First-principles data

formula & theory & remark & result \\
\hline
a-ZTO (Sn:Zn = 55:45) & r²SCAN+rVV10 & a learned potential made the glass & mean Born charge of O -2.08 e; mean Born charge of Sn 4.03 e; mean Born charge of Zn 2.23 e \\
amorphous La52Al48 oxynitride with 29% N & r²SCAN+rVV10 & a learned potential made the glass & mean Born charge of Al 2.54 e; mean Born charge of La 3.97 e; mean Born charge of N -2.80 e; mean Born charge of O -2.40 e \\
amorphous tin gallium silicon oxide (Ga/(Sn+Ga+Si) = 0.2, Si/(Sn+Ga+Si) = 0.16) & r²SCAN+rVV10 & a learned potential made the glass & mean Born charge of Ga 3.06 e; mean Born charge of O -1.97 e; mean Born charge of Si 3.38 e; mean Born charge of Sn 4.04 e \\
a-AlSiHfON (21.7 at.% Al, 14.6 at.% Si, 5.4 at.% Hf, 29.1 at.% O and 29.1 at.% N) & r²SCAN+rVV10 & a learned potential made the glass & mean Born charge of Al 2.82 e; mean Born charge of Hf 4.42 e; mean Born charge of N -2.44 e; mean Born charge of O -2.09 e; mean Born charge of Si 3.20 e \\